Sc<sub>6</sub>Se<sub>3</sub>Te<sub>2</sub>O (space group C2/m) by HSE → computed energy band gap 0.00 eV
Be<sub>3</sub>ZnS<sub>2</sub>Se<sub>2</sub> (space group R3m), ε<sub>biax</sub> = -3% in the (0001) plane by HSE → computed energy band gap 2.19 eV
cubic zinc sulphide by evGW0@r²SCAN → computed energy band gap 3.76 eV; vs experiment: band gap = 3.7 eV (sphalerite, 0 K)
ZrMoN<sub>2</sub> (space group P312), at the lattice parameters of TiMoN<sub>2</sub> by HSE → computed energy band gap 0.00 eV